Simulation summary

We ran G0W0@ωB97X-D3(BJ)//ωB97X-D3(BJ) on gaseous ZnMeF (name: fluoro(methyl)zinc) and found that its binding energy of occupied level 1 counted down from the HOMO, degenerate levels counted once is 11.4 eV. When gaseous GeH3(CF3) (name: (trifluoromethyl)germane) is calculated with G0W0@ωB97X-D3(BJ)//ωB97X-D3(BJ), the binding energy of occupied level 1 counted down from the HOMO, degenerate levels counted once is 12.2 eV, the binding energy of occupied level 2 counted down from the HOMO, degenerate levels counted once is 13.2 eV, the binding energy of occupied level 3 counted down from the HOMO, degenerate levels counted once is 15.1 eV, the binding energy of occupied level 4 counted down from the HOMO, degenerate levels counted once is 15.7 eV, the binding energy of occupied level 5 counted down from the HOMO, degenerate levels counted once is 16.7 eV and the binding energy of occupied level 6 counted down from the HOMO, degenerate levels counted once is 18.0 eV. We ran G0W0@ωB97X-D3(BJ)//ωB97X-D3(BJ) on gaseous RhH(chd) (name: (1,3-cyclohexadiene)hydridorhodium) (remark: not checked against measurements) and found that its binding energy of occupied level 1 counted down from the HOMO, degenerate levels counted once is 7.5 eV, its binding energy of occupied level 2 counted down from the HOMO, degenerate levels counted once is 8.2 eV, its binding energy of occupied level 3 counted down from the HOMO, degenerate levels counted once is 8.3 eV, its binding energy of occupied level 4 counted down from the HOMO, degenerate levels counted once is 9.3 eV, its binding energy of occupied level 5 counted down from the HOMO, degenerate levels counted once is 10.5 eV and its binding energy of occupied level 6 counted down from the HOMO, degenerate levels counted once is 11.5 eV. When gaseous MoO2I (name: iododioxomolybdenum) is calculated with G0W0@ωB97X-D3(BJ)//ωB97X-D3(BJ) (remark: not checked against measurements), the binding energy of occupied level 1 counted down from the HOMO, degenerate levels counted once is 9.5 eV, the binding energy of occupied level 2 counted down from the HOMO, degenerate levels counted once is 10.6 eV, the binding energy of occupied level 3 counted down from the HOMO, degenerate levels counted once is 10.8 eV, the binding energy of occupied level 4 counted down from the HOMO, degenerate levels counted once is 11.7 eV, the binding energy of occupied level 5 counted down from the HOMO, degenerate levels counted once is 11.9 eV and the binding energy of occupied level 6 counted down from the HOMO, degenerate levels counted once is 13.2 eV. When gaseous Mo(NH2) (name: amidomolybdenum) is calculated with G0W0@ωB97X-D3(BJ)//ωB97X-D3(BJ) (remark: not checked against measurements; a structure keeps a stray imaginary mode), the binding energy of occupied level 1 counted down from the HOMO, degenerate levels counted once is 6.8 eV, the binding energy of occupied level 2 counted down from the HOMO, degenerate levels counted once is 7.4 eV, the binding energy of occupied level 3 counted down from the HOMO, degenerate levels counted once is 8.3 eV, the binding energy of occupied level 4 counted down from the HOMO, degenerate levels counted once is 9.0 eV, the binding energy of occupied level 5 counted down from the HOMO, degenerate levels counted once is 10.1 eV and the binding energy of occupied level 6 counted down from the HOMO, degenerate levels counted once is 12.3 eV. We ran G0W0@ωB97X-D3(BJ)//ωB97X-D3(BJ) on gaseous MoCpBr (name: bromo(cyclopentadienyl)molybdenum) (remark: not checked against measurements) and found that its binding energy of occupied level 1 counted down from the HOMO, degenerate levels counted once is 6.6 eV, its binding energy of occupied level 2 counted down from the HOMO, degenerate levels counted once is 7.4 eV, its binding energy of occupied level 3 counted down from the HOMO, degenerate levels counted once is 7.5 eV, its binding energy of occupied level 4 counted down from the HOMO, degenerate levels counted once is 7.7 eV, its binding energy of occupied level 5 counted down from the HOMO, degenerate levels counted once is 9.9 eV and its binding energy of occupied level 6 counted down from the HOMO, degenerate levels counted once is 10.5 eV. We ran G0W0@ωB97X-D3(BJ)//ωB97X-D3(BJ) on gaseous TaH4 (name: tantalum tetrahydride) (remark: not checked against measurements) and found that its binding energy of occupied level 1 counted down from the HOMO, degenerate levels counted once is 7.7 eV, its binding energy of occupied level 2 counted down from the HOMO, degenerate levels counted once is 11.4 eV, its binding energy of occupied level 3 counted down from the HOMO, degenerate levels counted once is 11.7 eV and its binding energy of occupied level 4 counted down from the HOMO, degenerate levels counted once is 13.0 eV. When gaseous SiH2(SH) (name: dihydrido(sulfanyl)silicon) is calculated with G0W0@ωB97X-D3(BJ)//ωB97X-D3(BJ) (remark: not checked against measurements), the binding energy of occupied level 1 counted down from the HOMO, degenerate levels counted once is 8.4 eV, the binding energy of occupied level 2 counted down from the HOMO, degenerate levels counted once is 10.3 eV, the binding energy of occupied level 3 counted down from the HOMO, degenerate levels counted once is 10.9 eV, the binding energy of occupied level 4 counted down from the HOMO, degenerate levels counted once is 12.0 eV, the binding energy of occupied level 5 counted down from the HOMO, degenerate levels counted once is 12.3 eV and the binding energy of occupied level 6 counted down from the HOMO, degenerate levels counted once is 12.7 eV.